Simulation summary

| compound | space group | system | method | remark | result |
|---|---|---|---|---|---|
| Cd1 Ir2 Sn2 | No. 164 | - | r2SCAN | - | lowest zone-center optical phonon frequency (negative if imaginary) 72.07 1/cm |
| Ag1 Cs1 O4 Os1 | No. 82 | - | LDA | - | mh* (harmonic average over directions) 2.821 m_e |
| Al1 N2 Sc1 | No. 160 | under biaxial strain of +1% in the (0001) plane | DD-RSH-CAM | - | calculated minimum direct energy gap 4.847 eV |
| Au3 Ru1 | No. 65 | in the unit cell of RuRh3 | TPSS | - | calculated bandgap energy 0.00 eV |
| Pb1 Ta5 | No. 65 | - | LDA | - | electronic density of states near the Fermi level (within about 0.2 eV) 0.764 states/eV per atom |
| TiTa2C3 | Immm | - | RPA@r2SCAN | - | formation energy per atom -0.85 eV/atom |
| Al1 V1 Zn2 | No. 123 | - | HSE06 | without LO-TO splitting | highest optical phonon frequency at Γ 335 1/cm |
| MnPd2Pb | Fm-3m | +1.2% biaxial strain in the (001) plane | r2SCAN | - | total magnetic moment per atom 1.12 μB per atom |
| zinc-blende CdS | - | uniaxial strain ∥ [110]: -1% | PBEsol | - | ΔE vs. the undeformed cell 0.398 meV atom⁻¹; uniaxial tensile stress (negative in compression) -0.504 GPa |
| Hg1 S1 Te4 Zn4 | No. 160 | uniaxial strain ∥ [1-100]: +0.5% | r2SCAN50+SOC | - | cell volume per atom 27.6 Å³/atom |
| Ba1 La2 Zn3 | No. 123 | - | N12 | - | formation energy per atom -0.20 eV/atom |
| V2GaC | R-3m | - | PET-OMat-S (machine-learned potential) | - | elastic Debye temperature θD 511.3 K |
| B1 C1 Na1 | No. 194 | +3% equibiaxial strain in (0001), other strain components zero | PBEsol | doubtful | static k value 12.6 |
| Cd3 Hg1 S7 Zn3 | No. 160 | - | PBEsol | - | lowest zone-center optical phonon frequency (negative if imaginary) 20.39 1/cm |
| As1 Cs1 Mg2 Na1 Sb1 | No. 44 | - | LDA | - | formation energy per atom -0.66 eV/atom |
| LaNiP | I41md | on the lattice of LaNiAs | r2SCAN | - | lowest zone-center optical phonon frequency (negative if imaginary) 81.46 1/cm |